{"compound": "Si", "system": "(Pt_Si + Li_i) complex, charge 0, spin 1/2, about C1 symmetry, nucleus: Si with 4 Si at 2.35 to 2.36 Å, 5.96 Å from the atom with the most spin, mean of 2 alike", "method": "PBEsol on HSE06 geometries", "remark": "the ground state is unsure", "integrated spin magnetization in the atom's Voronoi volume [electrons]": 0.030}
{"compound": "zircon (ZrSiO4)", "system": "(V_O + V_Si) complex, charge -3, spin 1/2, about Cs symmetry, nucleus: Si with 4 O at 1.62 Å, 3.65 Å from the atom with the most spin", "method": "PBEsol on HSE06 geometries", "integrated spin magnetization in the atom's Voronoi volume [electrons]": 0.005}
{"compound": "θ-Al2O3", "space_group": "C2/m", "system": "(Si_Al + Si_Al) complex, charge -1, spin 1/2, on the Al site with 4 O at a mean 1.77 Å and the Al site with 6 O at a mean 1.93 Å, about Cs symmetry, nucleus: Si with 3 O at 1.67 to 1.70 Å and 1 Si at 2.23 Å, part of the defect and with the most spin", "method": "DD-PBE0 on HSE06 geometries", "remark": "this charge is never the stable one", "integrated spin magnetization in the atom's Voronoi volume [electrons]": 0.230}
{"compound": "wurtzite AlN", "space_group": "P63mc", "system": "Ti on Al's site, charge -1, spin 1, about C3v symmetry, nucleus: Al with 4 N at 1.85 to 1.92 Å, 2.93 Å from the atom with the most spin, mean of 3 alike", "method": "r2SCAN on HSE06 geometries", "integrated spin magnetization in the atom's Voronoi volume [electrons]": 0.021}
{"compound": "InP", "system": "(S_P + V_P) complex, charge +1, spin 1/2, about C1 symmetry, nucleus: P with 4 In at 2.55 to 2.57 Å, 2.57 Å from the atom with the most spin", "method": "DD-PBE0 on HSE06 geometries", "remark": "this charge is never the stable one", "integrated spin magnetization in the atom's Voronoi volume [electrons]": 0.059}
{"compound": "4H-SiC", "system": "(S_C + V_Si) complex, 4H polytype, charge 0, spin 1, on the hexagonal site of C and the hexagonal site of Si, about Cs symmetry, nucleus: Si with 4 C at 1.83 to 1.91 Å, 1.83 Å from the atom with the most spin, mean of 2 alike, the higher in isotropic coupling's size of 2 such", "method": "r2SCAN on HSE06 geometries", "integrated spin magnetization in the atom's Voronoi volume [electrons]": 0.007}
{"compound": "tetragonal TiSrO3", "space_group": "I4/mcm", "system": "Ir_Ti, charge 0, spin 1/2, about C1 symmetry, nucleus: Ti with 6 O at 1.88 to 2.03 Å, 3.91 Å from the atom with the most spin, mean of 2 alike", "method": "DD-PBE0 on HSE06 geometries", "remark": "some of the distortion may be the host's own", "integrated spin magnetization in the atom's Voronoi volume [electrons]": 0.002}
{"compound": "monoclinic ZrO2", "space_group": "P21/c", "system": "Te on O's site, charge -1, spin 1/2, on the O site with 3 Zr at a mean 2.09 Å, about C1 symmetry, nucleus: Zr with 7 O at 2.06 to 2.26 Å, 3.22 Å from the atom with the most spin", "method": "PBEsol on HSE06 geometries", "integrated spin magnetization in the atom's Voronoi volume [electrons]": 0.056}